crystal & symmetry & theory & theoretical E_gap [eV] \\
\hline
ScZrIn & No. 107 & OFR2 & 0.0 \\